Relaxed structures from a DFT study of S on As's site at the As core of the Frank partial of vacancy type in GaAs (F-43m)

They can include metastable forms and reference structures, such as a clean host or a free molecule. Learned potentials proposed many of the starting structures, and made any amorphous part.

The defect in the dipole's cell (As307Ga308S, charge -2, net moment 1 μB), relaxed in r2SCAN:
616
Lattice="21.3215 -21.2769 -1.8854 20.0624 21.2769 1.9412 0 0 16.0337" pbc="T T T"
As 23.975 -11.879 0.049
Ga 26.297 -11.045 0.028
As 26.298 -8.585 0.033
Ga 28.545 -7.611 0.01
As 33.072 -7.453 0.035
Ga 14.799 -7.366 0.05
Ga 7.874 -6.615 0.049
As 28.522 -5.202 0.024
As 14.819 -4.936 0.046
Ga 24.008 -4.541 0.041
Ga 30.567 -3.87 0.035
Ga 10.269 -3.464 0.029
Ga 3.369 -2.956 0.027
As 24.085 -2.107 0.04
Ga 29.537 -1.696 0.041
Ga 26.354 -1.234 0.025
As 3.536 -0.473 0.02
As 37.714 -0.353 0.049
As 19.11 -18.343 0.089
Ga 21.499 -17.584 0.091
As 21.588 -15.12 0.07
Ga 23.949 -14.345 0.059
Ga 16.947 -14.097 0.075
As 17.001 -11.632 0.066
Ga 19.348 -10.946 0.063
Ga 12.422 -10.368 0.06
As 19.379 -8.496 0.059
As 12.428 -7.909 0.054
Ga 21.702 -7.754 0.051
Ga 35.274 -6.258 0.055
As 21.707 -5.309 0.052
Ga 17.166 -4.316 0.06
As 7.931 -4.156 0.054
As 35.285 -3.732 0.051
Ga 37.642 -2.85 0.056
As 17.191 -1.898 0.058
Ga 19.514 -1.173 0.055
Ga 8.449 0.157 0.11
Ga 12.551 -0.604 0.241
Ga 14.939 2.119 0.234
As 12.605 1.762 0.925
Ga 9.48 7.562 1.796
As 7.364 6.18 1.946
As 14.09 7.653 1.929
As 9.538 10.024 1.879
Ga 11.685 11.335 1.916
Ga 27.465 -14.294 2.041
As 27.479 -11.791 2.043
Ga 29.692 -10.625 2.018
As 29.766 -8.162 2.033
Ga 25.157 -7.766 2.04
Ga 31.894 -6.782 2.044
As 25.156 -5.313 2.041
Ga 27.417 -4.383 2.027
As 31.898 -4.274 2.039
As 4.497 -3.84 2.039
Ga 6.883 -3.163 2.047
Ga 34.057 -2.932 2.048
As 20.661 -2.014 2.05
As 27.725 -1.95 2.032
Ga 22.968 -1.249 2.042
As 34.07 -0.3 2.04
Ga 4.788 0.308 2.044
Ga 38.963 0.453 2.045
Ga 31.879 0.999 2.032
As 22.985 1.179 2.047
Ga 25.296 1.949 2.035
As 4.97 2.811 2.015
As 32.158 3.481 2.022
Ga 7.384 3.605 2.022
Ga 34.542 4.036 2.023
As 25.301 4.358 2.025
As 18.537 4.526 2.048
Ga 27.647 4.927 2.022
Ga 20.823 5.304 2.03
As 34.652 6.523 2.01
As 27.725 7.362 2.006
As 20.846 7.745 1.996
Ga 30.103 7.873 2.007
Ga 23.16 8.483 1.999
Ga 16.332 8.583 1.967
As 30.123 10.329 1.997
As 23.191 10.927 1.984
As 16.308 11.027 1.952
Ga 25.53 11.613 1.99
Ga 18.612 11.867 1.967
As 25.571 14.059 1.98
As 18.641 14.324 1.956
Ga 20.982 15.106 1.966
As 21.055 17.565 1.958
As 22.678 -18.409 2.103
Ga 17.94 -17.489 2.092
As 25.121 -15.151 2.07
As 18.065 -15.01 2.077
Ga 20.428 -14.278 2.075
As 20.483 -11.814 2.065
As 13.542 -11.321 2.055
Ga 22.821 -11.047 2.055
Ga 15.896 -10.707 2.067
As 22.846 -8.588 2.052
As 15.916 -8.257 2.062
As 8.964 -7.565 2.054
Ga 18.264 -7.616 2.061
Ga 11.315 -6.956 2.059
As 18.285 -5.179 2.061
As 11.323 -4.493 2.064
Ga 20.6 -4.452 2.055
Ga 13.722 -4.105 2.073
As 13.733 -1.713 2.112
Ga 16.089 -1.076 2.091
As 7.104 -0.655 2.074
As 16.256 1.318 2.103
Ga 18.518 2.095 2.069
Ga 13.99 5.256 2.13
As 11.569 4.74 2.534
As 12.748 1.501 3.421
As 10.852 6.878 3.677
Ga 12.895 8.277 3.913
As 12.892 10.712 3.927
As 15.15 14.251 3.946
As 17.507 17.6 3.949
As 19.982 20.876 3.938
Ga 26.283 -11.041 4.048
As 26.287 -8.58 4.049
As 12.453 -7.945 4.035
Ga 28.521 -7.58 4.029
As 33.078 -7.466 4.046
As 28.508 -5.181 4.039
Ga 24.012 -4.543 4.047
Ga 30.564 -3.868 4.04
Ga 3.347 -2.963 4.032
As 24.083 -2.109 4.047
Ga 29.535 -1.695 4.023
Ga 26.355 -1.242 4.045
As 3.472 -0.479 4.012
As 37.713 -0.351 4.048
Ga 1.148 0.394 4.003
As 30.544 0.499 4.041
Ga 35.364 0.519 4.034
As 26.398 1.143 4.048
Ga 15.044 2.114 4.043
As 35.619 3.051 4.03
Ga 3.751 3.647 3.995
As 28.736 4.113 4.045
As 21.914 4.453 4.041
Ga 31.124 4.482 4.038
Ga 24.221 5.191 4.045
As 31.209 6.941 4.016
Ga 33.572 7.494 4.012
As 24.272 7.622 4.004
As 17.437 7.781 3.992
Ga 26.611 8.278 3.989
Ga 19.732 8.586 4.001
As 26.643 10.711 3.987
As 19.748 11.034 3.979
Ga 29.016 11.258 4
Ga 15.13 11.772 3.955
Ga 22.074 11.796 3.986
As 22.119 14.251 3.975
Ga 24.473 14.968 3.984
Ga 17.468 15.13 3.958
Ga 19.877 18.399 3.956
As 19.105 -18.342 4.102
Ga 21.494 -17.583 4.107
As 21.583 -15.119 4.085
Ga 23.942 -14.344 4.077
Ga 16.945 -14.104 4.079
As 23.966 -11.878 4.064
As 17.002 -11.639 4.067
Ga 19.349 -10.949 4.068
Ga 12.438 -10.392 4.055
As 19.381 -8.499 4.062
Ga 21.705 -7.756 4.056
Ga 14.815 -7.369 4.081
Ga 7.863 -6.636 4.058
Ga 35.276 -6.261 4.059
As 21.711 -5.311 4.055
As 14.842 -4.936 4.09
Ga 17.189 -4.326 4.076
As 7.904 -4.17 4.064
As 35.284 -3.733 4.05
Ga 37.64 -2.849 4.063
As 17.252 -1.907 4.072
Ga 19.557 -1.168 4.061
Ga 12.703 -0.793 4.149
As 19.561 1.264 4.097
Ga 21.859 2.018 4.054
As 8.555 2.602 4.052
As 15.167 4.509 4.095
Ga 17.427 5.346 4.051
Ga 10.278 -3.648 4.159
Ga 8.232 0.095 4.16
Ga 11.03 3.098 4.263
As 10.345 -1.235 4.818
Ga 28.616 1.82 4.801
Ga 9.563 7.327 5.796
As 9.602 9.878 5.84
As 7.352 6.139 5.907
As 13.994 7.53 5.948
Ga 11.686 11.313 5.929
As 27.494 -11.81 6.041
Ga 29.721 -10.668 5.964
As 29.777 -8.188 6.008
Ga 31.894 -6.78 6.042
Ga 27.416 -4.375 6.048
As 31.896 -4.267 6.046
As 4.468 -3.854 6.042
As 27.741 -1.946 6.048
As 34.134 -0.331 6.049
Ga 4.66 0.329 6.03
Ga 31.941 0.877 6.041
Ga 25.225 1.909 6.042
As 4.951 2.814 6
As 32.156 3.416 6.03
Ga 7.38 3.588 6.023
Ga 34.528 4.027 6.031
As 25.342 4.339 6.031
Ga 27.672 5.058 6.027
Ga 20.806 5.291 6.046
As 34.649 6.515 6.018
As 27.71 7.456 6.013
As 20.856 7.733 6.002
Ga 30.105 7.887 6.015
Ga 16.246 8.517 5.987
Ga 23.167 8.48 6.006
As 30.133 10.337 6.006
As 23.189 10.921 5.992
As 16.282 10.981 5.967
Ga 25.533 11.586 5.998
Ga 18.589 11.843 5.979
As 25.564 14.037 5.99
As 18.626 14.306 5.967
Ga 20.967 15.094 5.975
As 21.037 17.556 5.966
As 22.69 -18.408 6.114
Ga 17.936 -17.487 6.103
As 25.14 -15.153 6.078
As 18.06 -15.007 6.089
Ga 20.422 -14.275 6.087
Ga 27.504 -14.322 6.055
As 20.479 -11.811 6.076
As 13.542 -11.326 6.068
Ga 22.816 -11.043 6.069
Ga 15.901 -10.733 6.074
As 22.842 -8.583 6.064
As 15.931 -8.292 6.069
Ga 25.153 -7.759 6.053
As 8.975 -7.577 6.06
Ga 18.273 -7.63 6.071
Ga 11.361 -7.095 6.063
As 25.154 -5.307 6.054
As 18.299 -5.197 6.072
As 11.411 -4.671 6.069
Ga 20.609 -4.463 6.064
Ga 13.745 -4.013 6.096
Ga 6.839 -3.175 6.063
Ga 34.074 -2.949 6.056
As 20.663 -2.028 6.068
Ga 22.967 -1.26 6.056
Ga 16.196 -1.035 6.087
As 6.914 -0.651 6.093
Ga 38.951 0.453 6.061
As 22.944 1.168 6.055
As 16.055 1.368 6.147
Ga 18.385 2.106 6.087
As 18.507 4.534 6.075
Ga 13.891 5.081 6.081
As 13.848 -1.569 6.154
As 12.108 3.44 6.394
Ga 28.616 1.821 7.276
As 10.371 -1.203 7.355
As 10.707 6.866 7.854
Ga 12.822 8.209 7.943
As 12.876 10.669 7.94
Ga 26.296 -11.044 8.05
Ga 28.544 -7.611 8.028
As 28.521 -5.203 8.041
Ga 10.285 -3.63 7.974
Ga 3.349 -2.96 8.045
Ga 26.355 -1.235 8.043
Ga 8.312 0.186 7.978
Ga 1.149 0.396 8.032
As 30.543 0.499 8.039
As 26.399 1.149 8.037
As 8.593 2.801 8.041
As 35.617 3.05 8.038
Ga 3.774 3.646 8.007
As 28.735 4.119 8.014
As 21.922 4.449 8.044
Ga 31.124 4.481 8.019
Ga 24.226 5.188 8.019
As 31.21 6.939 8.018
Ga 33.572 7.491 8.02
As 24.269 7.619 8.016
As 17.444 7.777 7.987
Ga 26.608 8.272 8.034
Ga 19.737 8.581 7.996
As 26.639 10.704 8.013
As 19.747 11.029 7.984
Ga 29.012 11.248 8.01
Ga 15.108 11.762 7.962
Ga 22.071 11.79 7.992
As 15.142 14.248 7.955
As 22.11 14.244 7.982
Ga 24.461 14.956 7.987
Ga 17.461 15.129 7.967
As 17.502 17.601 7.958
Ga 19.872 18.402 7.967
As 19.976 20.879 7.959
As 19.108 -18.341 8.108
Ga 21.498 -17.582 8.113
As 21.586 -15.118 8.09
Ga 23.948 -14.344 8.081
Ga 16.947 -14.099 8.094
As 23.974 -11.878 8.068
As 17.002 -11.635 8.087
Ga 19.349 -10.948 8.082
Ga 12.434 -10.417 8.082
As 26.296 -8.584 8.051
As 19.381 -8.498 8.08
As 12.457 -7.973 8.08
Ga 21.704 -7.754 8.071
As 33.072 -7.452 8.053
Ga 14.821 -7.397 8.067
Ga 7.869 -6.64 8.06
Ga 35.273 -6.258 8.073
As 21.71 -5.309 8.073
As 14.859 -4.97 8.063
Ga 24.01 -4.541 8.06
Ga 17.199 -4.332 8.077
As 7.916 -4.175 8.052
Ga 30.566 -3.871 8.052
As 35.283 -3.732 8.069
Ga 37.639 -2.849 8.076
As 24.086 -2.107 8.061
As 17.253 -1.914 8.096
Ga 29.537 -1.697 8.057
Ga 19.56 -1.175 8.083
Ga 12.689 -0.61 8.126
As 3.474 -0.475 8.05
As 37.71 -0.352 8.07
Ga 35.362 0.518 8.064
As 19.567 1.256 8.06
Ga 21.862 2.015 8.061
As 15.107 4.516 8.121
Ga 17.381 5.344 8.084
Ga 14.94 2.111 8.246
Ga 10.71 4.36 8.158
As 12.587 1.724 8.902
Ga 9.478 7.562 9.817
As 14.089 7.653 9.945
As 9.538 10.023 9.897
Ga 11.685 11.335 9.935
Ga 29.692 -10.627 10.037
As 11.354 -4.551 10.025
Ga 27.417 -4.382 10.046
As 4.495 -3.844 10.045
Ga 6.879 -3.17 10.049
As 7.099 -0.665 10.017
Ga 4.78 0.309 10.029
As 4.971 2.808 10.025
As 32.157 3.48 10.04
Ga 7.395 3.576 10.039
Ga 34.542 4.035 10.042
As 25.3 4.356 10.043
Ga 27.646 4.923 10.039
Ga 20.821 5.301 10.046
As 7.37 6.163 9.96
As 34.651 6.521 10.03
As 27.723 7.357 10.023
As 20.843 7.741 10.014
Ga 30.101 7.864 10.025
Ga 23.157 8.478 10.016
Ga 16.331 8.58 9.985
As 30.125 10.319 10.016
As 23.186 10.921 10.001
As 16.306 11.024 9.969
Ga 25.527 11.603 10.005
Ga 18.61 11.864 9.984
As 25.564 14.049 9.994
As 18.636 14.321 9.974
Ga 20.976 15.102 9.984
As 21.041 17.561 9.975
As 22.689 -18.41 10.12
Ga 17.94 -17.489 10.112
As 25.127 -15.157 10.088
As 18.064 -15.01 10.098
Ga 20.428 -14.278 10.096
Ga 27.474 -14.306 10.058
As 20.482 -11.814 10.085
As 27.482 -11.799 10.059
As 13.545 -11.33 10.089
Ga 22.821 -11.046 10.075
Ga 15.898 -10.712 10.09
As 22.846 -8.587 10.072
As 15.921 -8.263 10.092
As 29.765 -8.164 10.051
Ga 25.157 -7.765 10.059
As 8.964 -7.57 10.07
Ga 18.268 -7.619 10.084
Ga 11.326 -7.004 10.051
Ga 31.894 -6.783 10.062
As 25.156 -5.312 10.061
As 18.29 -5.184 10.091
Ga 20.604 -4.454 10.079
As 31.897 -4.274 10.057
Ga 13.747 -4.126 10.065
Ga 34.056 -2.932 10.067
As 20.671 -2.017 10.088
As 27.725 -1.95 10.05
As 13.741 -1.733 10.069
Ga 22.976 -1.25 10.07
Ga 16.097 -1.084 10.088
As 34.069 -0.3 10.06
Ga 38.957 0.454 10.072
Ga 31.878 0.998 10.05
As 22.986 1.178 10.067
As 16.249 1.311 10.119
Ga 25.297 1.947 10.053
Ga 18.512 2.091 10.084
As 18.534 4.521 10.065
Ga 13.985 5.256 10.147
As 11.566 4.743 10.55
As 12.73 1.473 11.416
S 10.332 -1.305 11.602
As 10.852 6.879 11.695
Ga 12.896 8.277 11.93
As 12.893 10.712 11.945
Ga 28.521 -7.58 12.047
Ga 10.271 -3.599 12.039
Ga 3.365 -2.962 12.05
Ga 29.535 -1.695 12.045
As 3.514 -0.481 12.029
Ga 1.176 0.392 12.023
As 35.619 3.051 12.05
Ga 3.766 3.639 12.017
As 31.209 6.94 12.035
Ga 33.573 7.487 12.037
As 24.27 7.62 12.021
As 17.433 7.774 12.009
Ga 26.609 8.275 12.006
Ga 19.728 8.582 12.019
As 26.641 10.707 12.004
As 19.746 11.031 11.996
Ga 29.014 11.253 12.016
Ga 15.13 11.772 11.973
Ga 22.072 11.794 12.003
As 22.118 14.249 11.991
As 15.15 14.251 11.964
Ga 24.472 14.965 11.998
Ga 17.467 15.13 11.976
As 17.506 17.6 11.968
Ga 19.875 18.399 11.978
As 19.974 20.876 11.972
As 19.112 -18.343 12.119
Ga 21.503 -17.587 12.123
As 21.586 -15.122 12.102
Ga 23.946 -14.348 12.093
Ga 16.945 -14.103 12.099
As 23.968 -11.881 12.081
As 17.001 -11.638 12.092
Ga 26.285 -11.045 12.063
Ga 19.348 -10.948 12.089
Ga 12.434 -10.376 12.08
As 26.289 -8.582 12.065
As 19.38 -8.498 12.087
As 12.442 -7.924 12.064
Ga 21.704 -7.756 12.077
As 33.078 -7.467 12.064
Ga 14.806 -7.357 12.099
Ga 7.875 -6.616 12.076
Ga 35.276 -6.261 12.077
As 21.71 -5.311 12.08
As 28.509 -5.181 12.057
As 14.821 -4.922 12.117
Ga 24.011 -4.543 12.068
Ga 17.172 -4.32 12.094
As 7.908 -4.141 12.077
Ga 30.564 -3.869 12.059
As 35.285 -3.733 12.068
Ga 37.641 -2.849 12.082
As 24.086 -2.109 12.074
As 17.218 -1.902 12.097
Ga 19.532 -1.167 12.084
Ga 26.357 -1.242 12.066
Ga 12.599 -0.837 12.064
As 37.712 -0.351 12.072
Ga 8.309 0.021 12.081
As 30.543 0.499 12.06
Ga 35.363 0.519 12.055
As 26.398 1.143 12.067
As 19.552 1.264 12.115
Ga 21.852 2.016 12.071
Ga 15.021 2.097 12.058
As 8.584 2.554 12.057
As 28.736 4.113 12.063
As 15.159 4.494 12.107
As 21.911 4.451 12.058
Ga 31.123 4.481 12.057
Ga 24.218 5.189 12.063
Ga 17.419 5.337 12.067
Ga 11.04 3.088 12.271
Ga 28.615 1.82 12.819
Ga 9.565 7.322 13.817
As 7.364 6.119 13.92
As 9.604 9.875 13.857
Ga 11.687 11.312 13.947
Ga 29.722 -10.668 13.979
As 29.779 -8.188 14.025
Ga 4.777 0.302 14.026
As 4.976 2.8 14.016
As 32.156 3.416 14.048
Ga 7.405 3.554 14.042
As 25.341 4.34 14.048
Ga 27.671 5.06 14.044
As 34.649 6.515 14.043
As 13.995 7.527 13.964
As 27.71 7.458 14.031
As 20.857 7.734 14.019
Ga 30.105 7.891 14.033
Ga 16.247 8.516 14.004
Ga 23.168 8.483 14.023
As 30.131 10.342 14.025
As 23.194 10.926 14.009
As 16.283 10.981 13.983
Ga 25.538 11.596 14.014
Ga 18.591 11.845 13.996
As 25.575 14.05 14.004
As 18.63 14.308 13.984
Ga 20.973 15.097 13.993
As 21.049 17.559 13.982
As 22.702 -18.411 14.129
Ga 17.938 -17.488 14.118
As 25.145 -15.16 14.091
As 18.062 -15.008 14.106
Ga 20.424 -14.277 14.102
Ga 27.508 -14.327 14.063
As 20.481 -11.812 14.093
As 27.496 -11.814 14.053
As 13.535 -11.309 14.092
Ga 22.818 -11.044 14.084
Ga 15.896 -10.72 14.094
As 22.844 -8.585 14.081
As 15.919 -8.276 14.091
Ga 25.154 -7.76 14.069
As 8.975 -7.555 14.08
Ga 18.263 -7.622 14.09
Ga 11.341 -6.98 14.062
Ga 31.894 -6.78 14.059
As 25.156 -5.309 14.072
As 18.281 -5.188 14.094
As 11.342 -4.534 14.077
Ga 20.595 -4.46 14.083
Ga 27.417 -4.375 14.065
As 31.897 -4.267 14.064
Ga 13.695 -3.966 14.107
As 4.499 -3.84 14.058
Ga 6.878 -3.144 14.1
Ga 34.074 -2.949 14.073
As 20.645 -2.026 14.087
As 27.745 -1.946 14.066
Ga 22.954 -1.259 14.075
Ga 16.07 -1.042 14.079
As 7.076 -0.641 14.128
As 34.132 -0.331 14.067
Ga 38.965 0.453 14.078
Ga 31.94 0.877 14.06
As 22.94 1.168 14.071
Ga 25.222 1.909 14.059
Ga 18.367 2.101 14.103
Ga 34.527 4.027 14.052
As 18.502 4.53 14.091
Ga 13.891 5.076 14.097
Ga 20.802 5.289 14.062
As 13.689 -1.524 14.174
As 16.034 1.364 14.164
As 12.113 3.433 14.406
Ga 28.616 1.823 15.294
As 10.374 -1.134 15.432
As 10.709 6.849 15.872
Ga 1.192 0.391 16.038
Ga 3.786 3.637 16.02
As 28.735 4.121 16.031
Ga 31.124 4.484 16.036
Ga 24.225 5.191 16.035
As 31.209 6.943 16.035
Ga 33.569 7.502 16.04
As 24.271 7.623 16.033
As 17.449 7.783 16.004
Ga 12.821 8.199 15.959
Ga 19.741 8.586 16.013
As 12.876 10.664 15.957
As 26.643 10.714 16.03
As 19.753 11.035 16.001
Ga 29.015 11.267 16.026
Ga 15.107 11.759 15.978
Ga 22.077 11.798 16.009
As 15.144 14.247 15.972
As 22.122 14.252 15.998
Ga 24.474 14.971 16.005
Ga 17.463 15.13 15.983
As 17.509 17.602 15.974
Ga 19.883 18.401 15.984
As 19.996 20.878 15.975
As 30.542 0.5 16.057
Ga 35.364 0.518 16.079
As 26.398 1.15 16.053
As 19.558 1.259 16.074
Ga 21.857 2.014 16.076
As 8.598 2.801 16.087
As 35.619 3.05 16.055
As 21.92 4.45 16.06
As 15.114 4.523 16.138
Ga 17.384 5.351 16.1
Ga 26.611 8.28 16.051
Ga 10.71 4.329 16.181
